{"formula": "Sr0.5Pb0.5Hf0.5Ti0.5O3/Y0.5Bi0.5ScO3, coherently strained to (001)-oriented KTaO3", "xc": "a dielectric-dependent hybrid with spin–orbit coupling", "hole barrier from the first layer into the second [eV]": -0.239, "computed first layer's gap [eV]": 3.473, "computed second layer's gap [eV]": 4.199}
{"formula": "Ni(111)/Nb2O5(111) (B-type pentoxide structure)", "xc": "r²SCAN+rVV10", "spacing [Å]": 1.58}
{"formula": "Ge/Si0.59375Ge0.40625, coherently strained to (001)-oriented Si0.25Ge0.75", "xc": "HSE06 with spin–orbit coupling", "electron barrier from the first layer into the second [eV]": -0.390, "hole barrier from the first layer into the second [eV]": 0.459, "computed first layer's gap [eV]": 0.704, "computed second layer's gap [eV]": 0.772}
{"formula": "crystalline Ir3Tc on amorphous ZrO2 with 7 O/nm² between them", "xc": "r²SCAN with HSE06 band edges", "remark": "a learned potential made the glass; doubtful", "hole barrier [eV]": 2.388}